Computed values

pristine InP(110), surface In atom (bonded to 3 P, and to N of the adsorbate; 0.3 Å below the adsorbate-free surface's top heavy atom) beside intact adsorbed SiMe2(NMe2)2, coverage = 0.68/nm2
functional: r²SCAN ΔSCF on r²SCAN+rVV10 geometries
remark: its lab check passed, but had no case like this
In 3d5/2 BE shift from the substrate signal: 0.05 eV
In 3d5/2 initial-state shift vs. the substrate line: -0.15 eV
In 3d5/2 final-state shift vs. the substrate line: 0.20 eV

bare monoclinic-phase ZrO2 (-111) substrate, C atom (in C2H5; bonded to 3 H and C) of the adsorbed product of the step ZnEt* → Zn* + Et* (earlier: ZnEt2 dissociates at its bond to Et), coverage = 0.75/nm2
functional: r²SCAN on r²SCAN+rVV10 geometries
remark: the product may have lower forms
net Bader charge of the carbon atom in the ground state: -0.02 e
Bader charge on core-ionised C, counting the hole's positive charge: -1.08 e
core-hole-induced increase in the adsorbate's Bader electron count (overestimates CT): 0.20

gaseous Os(C9H5F3N3)2(CO)2 (C9H5F3N3 has SMILES FC(F)(F)c1cc(-c2ccccn2)[n-]n1), corresponding to the crystal of space group P2/c with a primitive cell of 4 formula units, using an ordered model of the disorder
functional: rev-vdW-DF2
total dipole moment μ_tot: 4.37 D
lowest ω_harm: 11 cm-1
average Os–C bond length: 1.898 Å
average Os–N bond length: 2.096 Å

In-Ga-Zn oxide (amorphous, 1:3:6 metal atomic ratio), O atom (bonded to 2 Ga and 1 Zn; to 2 Ga and 2 Zn without the defect; 2.41 Å from the defect) at an O vacancy holding one H (charge -1; as H on metal; the missing O was bonded to 1 Ga and 3 Zn; nearest metals Zn at 1.9 Å, Zn at 2.0 Å, Ga at 2.1 Å, Zn at 2.7 Å and Ga at 2.8 Å)
functional: r2SCAN
remark: not checked against measurements; a learned potential made the glass; metals trap two of the electrons, and in HSE06 such forms are almost never as stable as charge +1; without the cell's charged background, about 0.2 eV higher per unit of positive charge; with the core hole its sign may differ
initial-state O 1s core-level binding energy shift relative to the O average in the defect-free film: -0.04 eV
O 1s BE shift (initial state only, same atom, defective minus pristine): 0.01 eV

diffusion of the interstitial N along the coincidence interface of Al3Sc(111) with Ti(0001), 1:4 surface unit cells, twist angle 0°, in-plane strain in Ti of -1.6% and -1.6%
functional: RPBE
remark: the same calculation in r2SCAN missed its lab check; an idealized interface; the defect probably lies lower away from the interface
migration energy along [10-1]: 0.58 eV
migration energy along [-12-1]: 0.58 eV
excess migration barrier over bulk for the easiest direction: -0.32 eV
migration barrier in the easiest direction minus the bulk's, plus the segregation energy: -1.83 eV

Hf2Si2O5N2 in the amorphous state, reaction Hf-N + HCl → Hf-Cl + H-N of one molecule with one Hf-N bond, at one 2.55 Å bond picked as typical, with the attacked Hf bonded to 3 N and 3 O, and the leaving N to 2 Si and 2 Hf at angles of 94°, 97° and 132° to the bond
functional: r²SCAN+rVV10
remark: this method missed its lab check on reaction energies; a learned potential made the glass; other bonds change too; the search is unsure in glasses with a metal; the molecule falls apart with no barrier; the attacked bond doesn't fully break; includes a lasting rearrangement of the glass
ΔG_rxn (25 °C, each gas at 1 bar): 0.55 eV
ΔG_rxn (400 °C, each gas at 1 bar): 1.19 eV
ΔG_rxn (900 °C, each gas at 1 bar): 2.01 eV

a shorted capacitor of tetragonal (P4mm) PbTiO3 (001) between Fe(001) electrodes, 17 cation planes thick, ending in TiO2, bcc Fe strained to fit the film, abrupt single-domain model
functional: r²SCAN+rVV10
remark: not checked against measurements
minimum principal strain of the electrode matched to the film (tensile positive): -4.0 %
maximum principal strain of the electrode matched to the film (tensile positive): -4.0 %

amorphous In-Ga-Zn oxide (In:Ga:Zn = 1:2:1), In atom (bonded to 4 O; to 5 O without the defect; 2.75 Å from the defect) at an O vacancy (charge +2; the missing O was bonded to 1 In, 1 Ga and 1 Zn; nearest metals Zn at 2.5 Å, In at 2.8 Å, Ga at 2.9 Å, Ga at 3.2 Å and Zn at 3.3 Å)
functional: LAK on r²SCAN geometries
remark: such values missed their lab check, which had only other elements; a learned potential made the glass
¹¹⁵In quadrupolar coupling constant C_Q: -263 MHz

amorphous In-Zn oxide (In:Zn = 1:1), O atom (of a hydroxyl; neighbours Zn at 2.06 Å (which has 5 O), Zn at 2.14 Å (6 O), In at 2.18 Å (6 O); H at 0.972 Å; 0.97 Å from the defect) at interstitial H (charge +1; as a hydroxyl; nearest metals Zn at 2.5 Å, Zn at 2.5 Å, Zn at 2.5 Å, In at 2.7 Å and In at 2.8 Å), 1 eV broadening, energy scale calibrated to ZnO's measured peak
functional: r²SCAN with half a core hole
remark: such values missed their lab check; a learned potential made the glass; includes a lasting rearrangement of the glass
O K-edge absorption onset at a cross section of 0.25 Mb: 533.62 eV
O K-edge XAS centroid (528–548 eV): 540.13 eV
photon energy of the 1st of 2 absorption maxima at the oxygen K edge: 536.8 eV
energy position of oxygen K-edge XANES peak 2 of 2: 539.7 eV

bare Ni(111), band of the Ni-O stretch of O bonded to Mo and Ni (2 modes per cell) at the reacting site after the step MoO2Cl2 → MoO2Cl* + Cl*, 0.8 nm² cell
functional: rev-vdW-DF2
remark: such values missed their lab check in r2SCAN+rVV10; the product may have lower forms
intensity-weighted average harmonic wavenumber: 327 cm-1

RuSi (Pm-3m), Rh migration by the vacancy mechanism, on Ru's site, paired with a vacancy of Ru
functional: RPBE on r²SCAN geometries
remark: not checked against measurements; an upper bound; sensitive to the numerical settings; activation energies built on it missed their lab check
activation energy for migration in three dimensions: 3.67 eV
energy of the highest solute–vacancy exchange transition state above the lowest-energy solute–vacancy pair: 2.86 eV

cubic TaN (tantalum(III) nitride) (Fm-3m), isolated [110] wire in vacuum, 0.59 nm in diameter,, periodic Ta4N4 cell of 8 atoms, current parallel to the wire, at 300 K
functional: PBEsol on rescaled r²SCAN geometries
remark: not checked against measurements
ballistic-limit conductance (chemical potential shift Δμ = -0.2 eV): 3.88 G₀
ballistic-limit conductance (chemical potential shift Δμ = -0.1 eV): 2.63 G₀
ballistic-limit conductance (chemical potential shift Δμ = +0.1 eV): 2.00 G₀
ballistic-limit conductance (chemical potential shift Δμ = +0.2 eV): 2.01 G₀

one Mn adatom at the A step of Au(111), the step with a square microfacet
functional: transition-state theory on RPBE with r²SCAN+rVV10's prefactor
remark: the same calculation in r2SCAN+rVV10 missed its lab check on barriers
single-path rate of terrace migration by hopping at 25 °C: 3.2e+10 s⁻¹
single-path rate of terrace migration by hopping at 100 °C: 7e+10 s⁻¹

amorphous In-Zn-O with In:Zn = 1:3, O atom (bonded to 1 In and 3 Zn; 2.95 Å from the defect) at interstitial H (charge -1; as H on metal; nearest metals Zn at 1.6 Å, Zn at 1.7 Å, Zn at 2.7 Å, In at 2.9 Å and Zn at 3.2 Å)
functional: HSE06 on r²SCAN geometries
remark: such values missed their lab check; a learned potential made the glass; usually not the lowest form at this charge; includes a lasting rearrangement of the glass; the sign means little, as η is near 1
¹⁷O quadrupolar coupling constant C_Q: 1.74 MHz

gas-phase oxidative addition Ru(cod)(CO)2 + H2O → RuH(cod)(OH)(CO)2, cod: 1,5-cyclooctadiene
functional: PW6B95-D3(BJ)//ωB97X-D3(BJ)
remark: the same calculation in ωB97M-V missed its lab check on activation energies
enthalpy barrier at 298 K with respect to the free reactants on the singlet potential energy surface: 89.0 kJ/mol

bare amorphous Al2O3, surface Al atom (bonded to 3 O, and to O of the adsorbate; 0.6 Å below the adsorbate-free surface's top heavy atom) beside reacted EtOH (split into C2H5O (on Al) and H (on O)), coverage 0.90 per nm²
functional: r²SCAN+rVV10
remark: one small patch, and a learned potential made the glass; other products may be lower
length of the shortest aluminum–oxygen bond: 1.68 Å
largest bonded Al–O distance: 1.89 Å
surface–adsorbate Al–O bond length: 1.73 Å

amorphous Ru36Si54O10, melt-quenched
functional: PBEsol
remark: its elements have begun to separate, so it may depend on the cell's size; a learned potential made the glass
minimum O–O pair distance r_min: 2.34 Å
O–Ru distance of closest approach: 2.12 Å
O–Si distance of closest approach: 1.61 Å
minimum Ru–Ru pair distance r_min: 2.64 Å
Ru–Si distance of closest approach: 2.22 Å
minimum Si–Si pair distance r_min: 2.25 Å

In-Ga-Zn oxide (amorphous, 1:1:2 metal atomic ratio), O atom (bonded to 2 In and 1 Zn at 1.87 to 2.15 Å), sample 7, generated by quenching, no defect introduced
functional: r2SCAN
remark: such values missed their lab check; a learned potential made the glass
¹⁷O quadrupolar coupling constant C_Q: 3.99 MHz
quadrupolar asymmetry parameter η_Q: 0.50

4H-carborundum, S replacing C adjacent to vanadium replacing Si, 4H polytype, charge +2, spin 1/2, on the quasi-cubic site of C and the quasi-cubic site of Si, about Cs symmetry, nucleus: V with 4 C at 1.88 to 2.33 Å, 1 S at 2.38 Å and 1 Si at 2.61 Å, part of the defect and with the most spin
functional: HSE06
remark: transition-metal guests' couplings missed their lab check; the orbital term is left out, and may be large
isotropic part of the ⁵¹V A tensor: -121 MHz
axial anisotropy (A_∥ − A_iso)/2 of the ⁵¹V hyperfine tensor: -90.1 MHz

wet-chemical oxidation of the Ge-Si bond in SiGe (Ge(SiH3)(OH)2-SiH3 cluster) by aqueous H2O2 containing H3O⁺, 3 additional explicit water molecules, 1 M preassociated etchant, stepwise oxidation
functional: LC-ωPBE-D3(BJ)/SMD//B3LYP-D4
remark: this method missed its lab check
Gibbs energy of the third transition state relative to the separated reactants (2 Ge-O bonds form, O-O breaks and 2 H transfers, 25 °C): 97.4 kJ/mol

GaN(0001), with three Cl for every four top Ga atoms, etch step *GaCl + HF(g) → *GaCl-F + H (on 1 N) (HF splitting its H-F bond), at a site where one Ga atom starts bonded to N at 1.94, N at 1.95, N at 1.97, Cl at 2.17 Å, 1.05 nm² cell
functional: r²SCAN+rVV10
remark: the polar slab has an unscreened field
new Ga–F bond length in the product: 1.75 Å

(0001)-oriented beta-Si3N4 with surface concentrations of 6.0 NH2/nm2 and 6.0 NH/nm2, reaction N-H* + Sn(tBu)(NMe2)3 → N-Sn(tBu)(NMe2)2* + HNMe2 (first ligand exchange), A_cell = 1.50 nm²
functional: HSE06-D3(BJ)//r²SCAN+rVV10
remark: r2SCAN+rVV10 missed its lab check on barriers; includes a rearrangement after desorption
overall energy barrier including desorption (largest rise from any state to a subsequent one): 1.32 eV

hydroxylated MgO(111), with 13.1 bridging OH per nm², reaction O-H* + O-Mg(EtCp)* → (O)2Mg* + EtCpH (later ligand exchange; following O-H* + Mg(EtCp)2 → O-Mg(EtCp)* + EtCpH; the grafted Mg is bonded to one O and two OH of the surface), 0.91 nm² cell
functional: r²SCAN+rVV10
zero-point contribution to the reaction energy, products at infinite separation: 0.01 eV

O2 adsorbed on a bare GaP(110) slab, non-dissociative adsorption, θ = 0.80 nm⁻²
functional: r²SCAN+rVV10
remark: at best metastable, as a reacted form is lower in r2SCAN+rVV10
surface deformation energy: 1.16 eV
deformation energy of the adsorbate: 1.73 eV
adsorbate-slab interaction energy, excluding deformation energies: -3.69 eV
nonlocal dispersion contribution to the adsorption energy: -0.14 eV
adsorption ΔZPE: 0.04 eV
ω_max of the adsorbate (harmonic): 751 cm-1